Within ωB97X-D3(BJ), gaseous TeF2⁻ (doublet, anion of: tellurium difluoride) is found to have a Te–F interatomic distance (central atom to ligand) of 2.091 Å and a F-Te-F bond angle of 180 deg.